First-principles data

When Cu₂GeHfSiZr (I4mm, no. 107) is calculated with r²SCAN, the average vacancy-set energy is 2.40 eV.
We ran r²SCAN on Co₄Mn₃V (Im-3m, no. 229) and found that its average vacancy-set energy is 2.08 eV.
We ran r²SCAN on LiRhZn₂ (Fm-3m, no. 225) and found that its average vacancy-set energy is 1.16 eV.
We ran r²SCAN on Al₃NiSi₂Y₃ (P-62m, no. 189) and found that its average vacancy-set energy is 1.54 eV.